Computed values

When a dilute Cu solute in bcc W is calculated with DFT (r2SCAN), the E$_{sol}$(Cu_W) is 1.58 eV, the enthalpy of solution of Cu substituting for W at the solubility limit is 1.58 eV, the misfit volume of substitutional copper on the tungsten sublattice is -3.0 Å3 and the binding energy between a vacancy and substitutional copper on the tungsten site is 0.27 eV.